Calculated properties

Ti2Gd2O5Te2 [I4/mmm] by PBE+U → magnetic moment 1.3 Bohr magnetons per atom
FeVC [P3m1], +1.6% uniaxial strain along [0001] by r2SCAN → magnetic moment 0.6 Bohr magnetons per atom
SnMnCa [P4/nmm] by LDA (remark: not the ground state) → magnetic moment 1.3 Bohr magnetons per atom
VBiSe4 [P-6m2], +1.5% biaxial strain in the (0001) plane, other dimensions held by AM05 → magnetic moment 0.1 Bohr magnetons per atom
CaCoO2 [P4/mmm] by LDA → magnetic moment 0.4 Bohr magnetons per atom
HfCoNiSi2 [I-4m2], +3.6% shear strain between [001] and [110] by PBEsol → magnetic moment 0.1 Bohr magnetons per atom
Ga3GdB3 [R3m] by PBEsol → magnetic moment 1.0 Bohr magnetons per atom
CoAl2B6 [R-3m] by r2SCAN → magnetic moment 0.2 Bohr magnetons per atom